DFT results

[PBEsol on HSE06 geometries] 4H-SiC, Si_i defect, 4H polytype, charge +3, spin 1/2, about C3v symmetry, nucleus: C with 4 Si at 1.81 to 1.90 Å, 3.64 Å from the atom with the most spin, mean of 3 alike (remark: this charge is never the stable one): isotropic HFCC for ¹³C = 4.89 MHz, dipolar part of the ¹³C hyperfine interaction, (A∥ − A_iso)/2 = 0.47 MHz, Voronoi atomic spin population ρ = 0.004 electrons